DFT results

tetragonal AuCu2GaS4 (space group I-42m, tetragonal), (001) biaxial strain, ε∥ = +2%, ε⊥ = 0 by AM05 → density of states within about 0.2 eV of the Fermi level 0.667 states/eV per atom
cubic Cl3CsGa (space group Pm-3m, cubic), P1 starting geometry by PBEsol → density of states within about 0.2 eV of the Fermi level 0.173 states/eV per atom, shear modulus (Hill average) 16.87 GPa, Young's modulus (Hill average) 43.79 GPa, elastic constant C11 59.02 GPa, elastic constant C12 24.71 GPa, elastic constant C44 16.68 GPa
monoclinic Ag2CdSe3SiTe (space group Cm, monoclinic), at p = 1.5 GPa by r2SCAN-L → hole mass (harmonic mean over directions) 0.890 m_e
tetragonal B2InN4Sc (space group P4/mmm, tetragonal) by PBEsol → elastic constant C33 357.0 GPa, elastic constant C44 127.6 GPa, Poisson's ratio (Hill average) 0.260, longitudinal speed of sound in a polycrystal 8.557 km/s, transverse speed of sound in a polycrystal 4.876 km/s, elastic Debye temperature 761.8 K
rhombohedral SSeSn2 (space group R3m, rhombohedral), using the Ge2SSe cell parameters by rVV10 → elastic constant C13 39.84 GPa, elastic constant C33 67.34 GPa, elastic constant C44 24.73 GPa, Poisson's ratio (Hill average) 0.349
cubic PbSe (space group I-43m, cubic) by GW (G0W0@HSE06) → theoretical band gap 3.46 eV; vs experimental value: PbSe (phase not stated): band gap = 0.27 eV (300 K, at L point)
orthorhombic CS2 (space group Pnma, orthorhombic), at p = 0.5 GPa by rVV10 → volume 23.8 Å³/atom
tetragonal AgAuHf (space group I4mm, tetragonal) by optB86b-vdW+SOC → density of states within about 0.2 eV of the Fermi level 0.530 states/eV per atom